According to Boltzmann equation in PET-MAD, on a structure that the potential relaxed and DFT didn't, CaTeS3 [P2_12_12_1, #19] (temperature: 300) has an average lattice thermal conductivity at 300 K from the Boltzmann transport equation with a machine-learned potential of 1.18 W/m·K, a κ_ph at 300 K along the most thermally conductive direction, from the BTE using a machine learning potential (MLP) of 1.74 W/m·K, a lowest directional lattice thermal conductivity at 300 K from the Boltzmann transport equation with a machine-learning interatomic potential of 0.85 W/m·K, a κ_L,max/κ_L,min at 300 K (MLIP, BTE) of 2.05, an average lattice thermal conductivity without isotope scattering at 300 K from the Boltzmann transport equation with a machine-learned interatomic potential of 1.19 W/m·K and a mean relative phonon linewidth at 300 K (BTE, machine-learning potential) of 3.4 %.